First-principles data

Formula; Symmetry; Method; Width of hyperbolic range [eV]; Mean interband ε2 from 800 to 2500 nm
Sc₂RhZn₃; #166; r2SCAN; 0.00; 29
ScAg₂Zn; #119; r2SCAN; 0.00; 31
Mg₄Au₃Ge; #123; r2SCAN; 0.00; 43
Sr₂Ni₄GeP₃; #115; r2SCAN; 0.00; 26
Sc₂TaC₃; #12; r2SCAN; 0.00; 24
YScAl; #189; r2SCAN; 0.00; 25
δ-Ni₅Ga₃; -; r2SCAN; 0.00; 49
LaYAu2; Amm2; r2SCAN; 0.00; 42
Au₆Sn₂Sb; #12; r2SCAN; 0.00; 62
Sc₆IrAg₅; #71; r2SCAN; 0.00; 20
Sc3Rh5B2; P4/mbm; r2SCAN; 0.00; 32
Ba₂Pd₃Ga₄Ge; #115; r2SCAN; 0.00; 42